DFT results

When Ga-site Sn in GaVO4 in Cmcm (1 in 6) is calculated with HSE06 (remark: doubtful: it includes the strain energy of another functional's geometry), the ΔE_sub is 2.04 eV.
We ran r2SCAN on Sc2Pt10SbAs in I4/mmm and found that its mixing energy relative to ScPt5Sb and ScPt5As in the P4/mmm structure is 12.89 meV per atom.
When a neutral Ni-on-Zr antisite defect (next to 5 As, 1 Ni and 4 Pd) in Zr3Pd3NiAs4 in Pm (33-atom cell, from the pure elements) is calculated with r2SCAN, the ΔEf is 3.22 eV.
We ran PBEsol on Ga substituting for In in Zr3InC in Cmcm (1 in 6) and found that its ΔE_sub is -0.39 eV.
We ran r2SCAN on MgSc2Pd3(10-10) surface in P-3m1 (7.9 Å film) and found that its average nearest-neighbor distance is 2.701 angstrom, its distance between the top and bottom atomic planes of the slab is 6.575 angstrom and its shortest interatomic distance is 2.627 angstrom.
When a neutral Rh vacancy defect in Ca2Rh in I4/mcm (24-atom cell, Ca-rich) is calculated with HSE06 (remark: doubtful: it includes the strain energy of another functional's geometry), the ΔEf is 0.23 eV.
We ran r2SCAN on RhAuGa3 in C2/m and found that its volume is 16.8 Å³ per atom.
When Y3PSb2 in I4/mmm is calculated with PBEsol, the density of electronic states g(E) within roughly 0.2 eV on either side of the Fermi level is 0.143 states/eV per atom.
In the lab, undoped AlN (phase not stated) shows a band gap of 6.2 eV (extrapolated to 0 K, Varshni fit). We ran HSE06 on N-site Cl in B1 AlN (6.25% Cl) (remark: doubtful: the moment doesn't fit the electron count, so bands are partly filled on this k-mesh) and found that its theoretical widest band gap in the vicinity of the Fermi level is 3.849 eV, its theoretical HOMO-LUMO energy gap ΔEHL is 0.000 eV, its total magnetization of the cell is 1.5 μ_B and its largest local spin magnetic moment μ_spin is 0.093 μ_B.
When a neutral Au vacancy in Ba4Rh2AuZn in P-6m2 (32-atom cell) is calculated with HSE12s, the density of electronic states g(E) within roughly 0.4 eV on either side of the Fermi level is 0.627 states/eV per atom.
When a neutral W-on-Al antisite defect in Nb2WAlC2 in P63mc (48-atom cell, from the pure elements) is calculated with PBEsol, the ΔEf is 1.95 eV.
When Sr2LaAg6(10-10) surface in P6/mmm (21.3 Å film) is calculated with HISS (remark: doubtful: it includes the strain energy of another functional's geometry), the surface energy γ is 0.69 J m⁻².